DFT results

polar orthorhombic (Pca21) Hf0.5Zr0.5O2 with Zn on 3.12% of the cation sites and W on 3.12% of the cation sites (stress-free, one quasi-random Hf15Zr15ZnWO64 cell, single domain, axis 1 the long one and 3 along the polarization as counted from fluorite) was studied in PBEsol (remark: not checked against measurements), where its d33 equals -2.2 pm/V, its d31 equals -4.3 pm/V, its d32 equals -2.2 pm/V, its d15 equals -3.6 pm/V, its d24 equals 8.3 pm/V and its d$_{33,f}$ with in-plane substrate clamping, along c equals -4.22 pm/V. Within LDA, polar orthorhombic HfO$_{2}$ (space group Pca2_1) with 3.12% of the cations replaced by Sc and 3.12% by V (σ = 0, Hf$_{30}$ScVO$_{64}$ SQS (one configuration), monodomain, direction 1 = longest axis, direction 3 = +P defined from the fluorite structure) (remark: not checked against measurements) is found to have a d33 of -4.2 pm/V, a d31 of -8.4 pm/V, a d32 of -3.4 pm/V, a d15 of -7.4 pm/V, a d24 of 3.7 pm/V and a d$_{33,f}$ with in-plane substrate clamping, along c of -6.77 pm/V.